Simulation summary

formula; symmetry; theory; d_NN(Co–Co) [angstrom]; minimum Mo–Co interatomic distance [angstrom]
MoCo₅; P6̄2m, No. 189; r²SCAN; 2.47; 2.53